Computed values

Task: estimate the r²SCAN result for a vacant Si site next to Mg at the Si position ($\mathrm{Va_{Si}}$–$\mathrm{Mg_{Si}}$) in 4H-SiC (space group No. 186) (on two quasi-cubic Si lattice sites, total spin moment 0 μB in the 0 charge state and 1 μB in the -1 charge state, a metastable rather than ground state in the 0 charge state) (remark: the same atoms are lower as another defect; may be a broken-symmetry spin state; this method missed its lab check).
Answer: acceptor ionization energy (0/-) 0.42 eV and (0/-) level's depth below the conduction band minimum 2.19 eV

Task: estimate the HSE06 result for Cu at the Al position ($\mathrm{Cu_{Al}}$) in ordered In$_{0.5}$Al$_{0.5}$P (space group No. 115) (remark: less sure for a partly filled d or f shell; this method missed its lab check).
Answer: (-/2-) level relative to the valence band maximum 1.05 eV and (-/2-) level's depth below the conduction band minimum 1.22 eV

Q: What does r²SCAN give for a zinc–sulfur divacancy ($\mathrm{Va_{Zn}}$–$\mathrm{Va_{S}}$) in zinc-blende ZnS (ground-state configuration in each charge state) (remark: not checked against measurements)?
A: The (0/2-) level relative to the valence band maximum is 1.86 eV, the pressure coefficient of the (0/-2) transition level relative to the valence band maximum is -107 meV/GPa and the d[E$_C$ − ε(0/-2)]/dP is 166 meV/GPa.

Q: What does HSEsol give for Ca at the La position ($\mathrm{Ca_{La}}$) in rhombohedral LaAlO$_3$ (ground-state configuration in each charge state) (remark: not checked against measurements)?
A: The (+/0) level relative to the valence band maximum is 0.10 eV.